Simulation summary

Q: What does r2SCAN with a full core hole give for an O atom (neighbours Ga at 1.85 Å (which has 4 O), Zn at 1.94 Å (4 O), Zn at 2.00 Å (4 O)) in a-InGaZnO4 at a low density of 4.75 g/cm³ (quench 5, defect-free, rearranged to lower energy, 1 eV broadening, energies calibrated to expt. ZnO peak) (remark: not checked against measurements; a learned potential made the glass)?
A: The absolute height of the 1st of 4 peaks in the oxygen K-edge absorption spectrum is 1.09 Mb, the O K-edge XANES peak height (absolute cross section, 2nd of 4 peaks) is 0.83 Mb, the absolute height of the 3rd of 4 oxygen K-edge absorption peaks is 0.51 Mb and the σ_peak (O K-edge, peak 4 of 4) is 0.46 Mb.